DFT results

Within r2SCAN, rhombohedral Pt3CuGe6 in R-3m (+1% uniaxial strain along [0001]) is found to have a mean transverse strain of -0.336 %. tetragonal CaPbTe2 in P4/mmm was studied in GW (G0W0 from PBEsol), where its calculated band gap equals 1.4 eV. Within PBEsol, rhombohedral Nb6Pd7 in R-3m is found to have a volume of 16 Å³ per atom. orthorhombic PbZn2O3 in Immm was studied in PBEsol, where its lowest optical phonon at the zone centre (negative if imaginary) equals -149.6 cm⁻¹, its mean electronic relative permittivity equals 7.048 and its long-wavelength refractive index (mean over directions) equals 2.655. Within r2SCAN, orthorhombic Pt2CoPdNi4Si4 in Amm2 is found to have a lattice constant a of 3.488 Å, a lattice constant b of 6.991 Å, a lattice constant c of 12.02 Å, a density of 10.23 g/cm³, a mean distance to the nearest neighbour of 2.291 Å and a shortest distance from Pt to its first shell of neighbours of 2.337 Å. Within r2SCAN, tetragonal In3Ga2As3Sb2 in I-4m2 (-2.4% uniaxial strain along [100], other dimensions held) is found to have a mean distance to the nearest neighbour of 2.592 Å, a shortest distance from Ga to its first shell of neighbours of 2.508 Å and a longest distance from Ga to its first shell of neighbours of 2.631 Å. tetragonal In4Ga2P3As3 in P-4m2 was studied in r2SCAN, where its formation energy equals -0.4 eV per atom. Within r2SCAN, trigonal BaMoPO6 in P312 is found to have a calculated band gap of 1.0 eV. monoclinic Cs3PSeS2 in Cm (Cm order with 33% unlike pairs) was studied in HSE06, where its formation energy equals -1.0 eV per atom. Within PBEsol, rhombohedral Au5In in R32 is found to have a formation energy of -0.1 eV per atom. tetragonal Ba4Sb2S in I4/mmm was studied in rev-vdW-DF2, where its mean electron effective mass equals 0.22 electron masses. tetragonal AgNi in P4/mmm was studied in PBEsol, where its elastic constant C12 equals 101.0 GPa, its elastic constant C13 equals 142.3 GPa, its elastic constant C33 equals 185.4 GPa, its elastic constant C44 equals 87.30 GPa, its largest spin moment on one atom equals 0.297 μB and its Poisson's ratio (Hill average) equals 0.349. orthorhombic BaPd2Zn in Pmmn was studied in SevenNet-l3i5 (machine-learned potential), where its formation energy equals -0.6 eV per atom. Within HSE06+BSE, triclinic H2AlCl5 in P1 is found to have a binding energy of the lowest direct exciton of 1.947 eV, an energy of the lowest bright exciton of 5.392 eV and a refractive index at 589 nm with excitons of 1.699. orthorhombic Fe3B in Pnma (+1.5% uniaxial strain along [001]) was studied in HSE06, where its calculated band gap equals 0.0 eV. Within PBEsol, BaCo4O7 in P63/m (remark: not the ground state) is found to have a net magnetic moment of 0.4 μB per atom. Within HSE06, In7P4As3 in R3m (R3m order with 14% unlike pairs) is found to have a calculated smallest direct gap of 0.820 eV and an energy relative to the R3m order with 29% unlike pairs of -0.127 meV/atom. Within BLYP, a sheet of VOCl is found to have a density of states within about 0.2 eV of the Fermi level of 0.819 states/eV per atom, a spin polarisation near the Fermi level of 100 % and a largest spin moment on one atom of 1.525 μB. Within r2SCAN, tetragonal Hf7Si in I4/mmm is found to have a reflectance at 589 nm of 54.07 %, a refractive index at 589 nm of 2.713, a refractive index at 193 nm of 1.356 and an extinction coefficient at 193 nm of 2.280. Within LDA, orthorhombic TiSiO4 in Pmmm is found to have a hole mass (harmonic mean over directions) of 2.000 m_e. tetragonal Ca2Rh in I4/mmm was studied in OFR2 (remark: doubtful), where its mean Fermi velocity equals 5.951 10⁵ m/s. monoclinic Y2Mg3Si2 in C2/m was studied in PET-OMat-S (machine-learned potential), where its lowest optical phonon at the zone centre (negative if imaginary) equals 113.9 cm⁻¹. Within PBEsol, cubic Mn2OsSi in F-43m (on the lattice of Mn2FeSi) is found to have a net magnetic moment of 0.5 μB per atom. Within r2SCAN+rVV10, hexagonal TiS2 in P63mc is found to have a bulk modulus of 42 GPa. When TiS2 (P-3m1) is measured, the bulk modulus is 45.9 GPa.